{"formula": "Sr5Pa5O18", "sg": "P-1", "xc": "r²SCAN", "Pa–O nearest-neighbor distance [Å]": 2.04, "Sr–O nearest-neighbor distance [Å]": 2.44}
{"formula": "La2Cu3ZnGa4", "sg": "P-4m2, tetragonal", "xc": "r²SCAN", "Cu–Ga nearest-neighbor distance [Å]": 2.45, "Zn–Ga nearest-neighbor distance [Å]": 2.53, "La–Ga nearest-neighbor distance [Å]": 3.24}
{"formula": "Nb14PtGa", "sg": "Cmmm, orthorhombic", "xc": "r²SCAN", "dNN(Nb–Nb) [Å]": 2.78, "Nb–Pt nearest-neighbor distance [Å]": 2.80, "Nb–Ga nearest-neighbor distance [Å]": 2.84}
{"formula": "Ta12Sn3Bi", "sg": "Pmmm, orthorhombic", "xc": "r²SCAN", "dNN(Ta–Ta) [Å]": 2.63, "Ta–Sn nearest-neighbor distance [Å]": 2.94, "Ta–Bi nearest-neighbor distance [Å]": 2.97}
{"formula": "Ag2Ni2F7", "sg": "Fd-3m", "xc": "r²SCAN+U", "Ni–F nearest-neighbor distance [Å]": 1.99, "Ag–F nearest-neighbor distance [Å]": 2.23}
{"formula": "GaBi", "sg": "Fmmm, orthorhombic", "xc": "r²SCAN+rVV10", "dNN(Ga–Ga) [Å]": 2.79, "dNN(Bi–Bi) [Å]": 3.23}
{"formula": "NbV3Ga2C2", "sg": "P3m1, trigonal", "xc": "r²SCAN", "V–C nearest-neighbor distance [Å]": 2.01, "Nb–C nearest-neighbor distance [Å]": 2.18, "V–Ga nearest-neighbor distance [Å]": 2.70}
{"formula": "Sc13Mg3", "sg": "Amm2, orthorhombic", "xc": "r²SCAN", "dNN(Mg–Mg) [Å]": 3.16, "dNN(Sc–Sc) [Å]": 3.21}
{"formula": "La2IrAgGe4", "sg": "Amm2", "xc": "r²SCAN", "Ir–Ge nearest-neighbor distance [Å]": 2.42, "Ag–Ge nearest-neighbor distance [Å]": 2.49, "La–Ge nearest-neighbor distance [Å]": 3.25, "La–Ag nearest-neighbor distance [Å]": 3.31}
{"formula": "Fr2KYCl6", "sg": "Fm-3m, cubic", "xc": "r²SCAN+rVV10", "Y–Cl nearest-neighbor distance [Å]": 2.62, "K–Cl nearest-neighbor distance [Å]": 2.94, "Fr–Cl nearest-neighbor distance [Å]": 3.93}
{"formula": "C12H10N2O3", "sg": "P-1, triclinic", "xc": "r²SCAN+rVV10", "C–H nearest-neighbor distance [Å]": 1.08, "O–N nearest-neighbor distance [Å]": 1.23, "C–O nearest-neighbor distance [Å]": 1.32, "C–N nearest-neighbor distance [Å]": 1.33, "dNN(C–C) [Å]": 1.38}
{"formula": "Mg3Ga2Sn", "sg": "P4/mmm, tetragonal", "xc": "r²SCAN", "Mg–Ga nearest-neighbor distance [Å]": 2.91, "dNN(Sn–Sn) [Å]": 3.17}
{"formula": "YScHg", "sg": "P21/m, monoclinic", "xc": "r²SCAN", "Sc–Hg nearest-neighbor distance [Å]": 2.80, "Y–Hg nearest-neighbor distance [Å]": 2.98}
{"formula": "CsGaF4", "sg": "P4/mmm, tetragonal", "xc": "r²SCAN", "Ga–F nearest-neighbor distance [Å]": 1.83, "Cs–F nearest-neighbor distance [Å]": 3.08}
{"formula": "Hf3Ta2Ge3", "sg": "P63/mcm", "xc": "r²SCAN", "Hf–Ge nearest-neighbor distance [Å]": 2.70, "dNN(Ta–Ta) [Å]": 2.70}
{"formula": "MgV(CO3)2", "sg": "R-3, rhombohedral", "xc": "r²SCAN+U", "C–O nearest-neighbor distance [Å]": 1.28, "Mg–O nearest-neighbor distance [Å]": 2.09, "V–O nearest-neighbor distance [Å]": 2.16}
{"formula": "NiGeSe", "sg": "P21/c, monoclinic", "xc": "r²SCAN", "Ni–Ge nearest-neighbor distance [Å]": 2.36, "Ni–Se nearest-neighbor distance [Å]": 2.37}
{"formula": "ScZr2Si2", "sg": "P4/mbm", "xc": "r²SCAN", "dNN(Si–Si) [Å]": 2.47, "Zr–Si nearest-neighbor distance [Å]": 2.79, "Sc–Si nearest-neighbor distance [Å]": 2.81}
{"formula": "UZrS3", "sg": "Pnma, orthorhombic", "xc": "r²SCAN", "Zr–S nearest-neighbor distance [Å]": 2.62, "U–S nearest-neighbor distance [Å]": 2.76}
{"formula": "Fr2NaIrF6", "sg": "Fm-3m, cubic", "xc": "r²SCAN", "Ir–F nearest-neighbor distance [Å]": 2.04, "Na–F nearest-neighbor distance [Å]": 2.41, "Fr–F nearest-neighbor distance [Å]": 3.15}
{"formula": "C12H16F4O4", "sg": "P-1, triclinic", "xc": "r²SCAN+rVV10", "C–H nearest-neighbor distance [Å]": 1.09, "C–O nearest-neighbor distance [Å]": 1.21, "C–F nearest-neighbor distance [Å]": 1.37, "dNN(C–C) [Å]": 1.52}
{"formula": "KPdNpTe3", "sg": "P21/m, monoclinic", "xc": "r²SCAN+rVV10", "Pd–Te nearest-neighbor distance [Å]": 2.65, "Np–Te nearest-neighbor distance [Å]": 3.05, "K–Te nearest-neighbor distance [Å]": 3.50}
{"formula": "BaZnIn2Sn", "sg": "I4mm, tetragonal", "xc": "r²SCAN", "Zn–Sn nearest-neighbor distance [Å]": 2.69, "Zn–In nearest-neighbor distance [Å]": 2.78, "Ba–Sn nearest-neighbor distance [Å]": 3.66}
{"formula": "CoFeSe4", "sg": "P2/m, monoclinic", "xc": "r²SCAN+rVV10", "Co–Se nearest-neighbor distance [Å]": 2.37, "Fe–Se nearest-neighbor distance [Å]": 2.42}
{"formula": "Zr2NiPdCu2Ga2", "sg": "P-4m2, tetragonal", "xc": "r²SCAN", "Zr–Cu nearest-neighbor distance [Å]": 2.65, "Zr–Ni nearest-neighbor distance [Å]": 2.65, "Cu–Ga nearest-neighbor distance [Å]": 2.66, "Ni–Ga nearest-neighbor distance [Å]": 2.66, "Pd–Ga nearest-neighbor distance [Å]": 2.72}
{"formula": "InAlCrF6", "sg": "C2, monoclinic", "xc": "r²SCAN+U", "Al–F nearest-neighbor distance [Å]": 1.78, "Cr–F nearest-neighbor distance [Å]": 2.00, "In–F nearest-neighbor distance [Å]": 2.58}
{"formula": "ordered NiGe0.25Si0.75", "sg": "P21/m, monoclinic", "xc": "r²SCAN", "Ni–Si nearest-neighbor distance [Å]": 2.26, "Ni–Ge nearest-neighbor distance [Å]": 2.32}
{"formula": "Y2HfNiCu2Al3", "sg": "Amm2, orthorhombic", "xc": "r²SCAN", "Ni–Al nearest-neighbor distance [Å]": 2.50, "Cu–Al nearest-neighbor distance [Å]": 2.59, "Hf–Ni nearest-neighbor distance [Å]": 2.65, "Y–Ni nearest-neighbor distance [Å]": 2.88}
{"formula": "Sc4CBr4Cl", "sg": "C2/m, monoclinic", "xc": "r²SCAN+rVV10", "Sc–C nearest-neighbor distance [Å]": 2.20, "Sc–Br nearest-neighbor distance [Å]": 2.66, "Sc–Cl nearest-neighbor distance [Å]": 2.81}
{"formula": "TiMo2Al", "sg": "F-43m, cubic", "xc": "r²SCAN", "dNN(Mo–Mo) [Å]": 2.72, "Ti–Al nearest-neighbor distance [Å]": 2.72, "Ti–Mo nearest-neighbor distance [Å]": 2.72}
{"formula": "Sr2Rh3PtBi4", "sg": "P-4m2", "xc": "r²SCAN+rVV10", "Rh–Bi nearest-neighbor distance [Å]": 2.65, "Pt–Bi nearest-neighbor distance [Å]": 2.74, "Sr–Rh nearest-neighbor distance [Å]": 3.50}
{"formula": "Sr2RhTaO6", "sg": "Fm-3m, cubic", "xc": "r²SCAN", "Ta–O nearest-neighbor distance [Å]": 1.96, "Rh–O nearest-neighbor distance [Å]": 2.01, "Sr–O nearest-neighbor distance [Å]": 2.81}